the gas-phase reaction HfCp2Cl2 + HOSiH2OSiH2OH → Hf(OSiH2OSiH2OH)CpCl2 + CpH, second reactant: a molecular model of a pair of neighbouring silanols; surface modeled: silica | ωB97M-V//ωB97X-D3(BJ) (remark: not checked against measurements; the new group bends back onto the metal, which a surface may not allow) | heat of reaction ΔH at 298 K -36.5 kJ mol⁻¹
the gas-phase ligand exchange SiH3N(CH3)2 + TiCl4 → SiH2ClN(CH3)2 + TiHCl3 | PW6B95-D3(BJ)//ωB97X-D3(BJ) (remark: not checked against measurements) | heat of reaction ΔH at 298 K 59.9 kJ mol⁻¹
gas-phase protolysis Ni(EtCp)2 + CH3OH → Ni(CH3O)(EtCp) + EtCpH, EtCpH: 1-ethylcyclopentadiene | PW6B95-D3(BJ)//ωB97X-D3(BJ) (remark: the same calculation in ωB97M-V missed its lab check on transition metals' reaction enthalpies) | heat of reaction ΔH at 298 K 99.3 kJ mol⁻¹
the gas-phase ligand exchange SnH2Cl2 + AlH3 → SnH3Cl + AlH2Cl | PBE0-D3(BJ)//ωB97X-D3(BJ) (remark: not checked against measurements) | heat of reaction ΔH at 298 K -79.2 kJ mol⁻¹
the gas-phase protolysis Si(CH3)2(N(CH3)2)(OH) + H2O → Si(CH3)(N(CH3)2)(OH)2 + CH4 | PW6B95-D3(BJ)//ωB97X-D3(BJ) | heat of reaction ΔH at 298 K -119.1 kJ mol⁻¹
gas-phase ligand exchange Sc(Me-amd)Cp2 + SiH2Cl2 → ScCp2Cl + SiH2ClN(C(CH3)(NCH3))(CH3), Me-amd: N,N'-dimethylacetamidinate | PBE0-D3(BJ)//ωB97X-D3(BJ) (remark: not checked against measurements) | heat of reaction ΔH at 298 K -9.4 kJ mol⁻¹
gas-phase protolysis MoO2(acac)2 + (CH3)3CNH2 → MoO2((CH3)3CNH)(acac) + Hacac, Hacac: acetylacetone (enol), acac: acetylacetonate | PW6B95-D3(BJ)//ωB97X-D3(BJ) (remark: the same calculation in ωB97M-V missed its lab check on transition metals' reaction enthalpies) | heat of reaction ΔH at 298 K 56.3 kJ mol⁻¹
gas-phase ligand exchange Pt(CH3)3Cp + GeH4 → PtH(CH3)2Cp + GeH3CH3 | ωB97M-V//ωB97X-D3(BJ) (remark: not checked against measurements) | heat of reaction ΔH at 298 K -42.5 kJ mol⁻¹ | Gibbs free energy of reaction at 100 °C and 1 bar -48.9 kJ mol⁻¹ | Gibbs free energy of reaction at 200 °C and 1 bar -51.0 kJ mol⁻¹ | Gibbs free energy of reaction at 300 °C and 1 bar -53.2 kJ mol⁻¹ | Gibbs free energy of reaction at 400 °C and 1 bar -55.4 kJ mol⁻¹
abstraction WOF4(g) + SiCl3(g) → WOF3(g) + SiCl3F(g) | PW6B95-D3(BJ)//ωB97X-D3(BJ) (remark: the same calculation in ωB97M-V missed its lab check on transition metals' reaction enthalpies; strong spin-orbit coupling is left out) | heat of reaction ΔH at 298 K -99.7 kJ mol⁻¹
the gas-phase insertion Ti(N(CH3)2)2Cl2 + SiF2 → Ti(N(CH3)2)2(SiClF2)Cl | PW6B95-D3(BJ)//ωB97X-D3(BJ) (remark: the same calculation in ωB97M-V missed its lab check on transition metals' reaction enthalpies) | heat of reaction ΔH at 298 K -76.2 kJ mol⁻¹
gas-phase ligand-exchange reaction NbHCl4 + BH3 → NbH2Cl3 + BH2Cl | ωB97M-V//ωB97X-D3(BJ) (remark: not checked against measurements) | heat of reaction ΔH at 298 K 23.8 kJ mol⁻¹ | Gibbs free energy of reaction at 100 °C and 1 bar 12.7 kJ mol⁻¹ | Gibbs free energy of reaction at 200 °C and 1 bar 9.9 kJ mol⁻¹ | Gibbs free energy of reaction at 300 °C and 1 bar 7.2 kJ mol⁻¹ | Gibbs free energy of reaction at 400 °C and 1 bar 4.5 kJ mol⁻¹
gas-phase ligand-exchange reaction ReCl5 + BH3 → ReHCl4 + BH2Cl | PW6B95-D3(BJ)//ωB97X-D3(BJ) (remark: not checked against measurements; strong spin-orbit coupling is left out) | heat of reaction ΔH at 298 K -36.6 kJ mol⁻¹
vapor-phase SiF2 insertion into a bond of HfF4 producing Hf(SiF3)F3 | r²SCAN-D4//ωB97X-D3(BJ) (remark: the same calculation in ωB97M-V missed its lab check on transition metals' reaction enthalpies; a species has a lower isomer) | heat of reaction ΔH at 298 K -70.1 kJ mol⁻¹
the gas-phase ligand exchange RuCl4 + Zn(C2H5)2 → Ru(C2H5)Cl3 + Zn(C2H5)Cl | ωB97M-V//ωB97X-D3(BJ) (remark: not checked against measurements; a ground state's spin is unsure) | heat of reaction ΔH at 298 K -152.4 kJ mol⁻¹ | Gibbs free energy of reaction at 100 °C and 1 bar -155.5 kJ mol⁻¹ | Gibbs free energy of reaction at 200 °C and 1 bar -156.7 kJ mol⁻¹ | Gibbs free energy of reaction at 300 °C and 1 bar -157.9 kJ mol⁻¹ | Gibbs free energy of reaction at 400 °C and 1 bar -159.2 kJ mol⁻¹
the gas-phase ligand exchange Ti(C2H5)F3 + Zn(C2H5)2 → Ti(C2H5)2F2 + Zn(C2H5)F | r²SCAN-D4//ωB97X-D3(BJ) (remark: not checked against measurements) | heat of reaction ΔH at 298 K 94.3 kJ mol⁻¹
gas-phase protonolysis Sc(N(CH3)2)3 + HI → Sc(N(CH3)2)2I + HN(CH3)2 | PW6B95-D3(BJ)//ωB97X-D3(BJ) (remark: the same calculation in ωB97M-V missed its lab check on transition metals' reaction enthalpies) | heat of reaction ΔH at 298 K -125.0 kJ mol⁻¹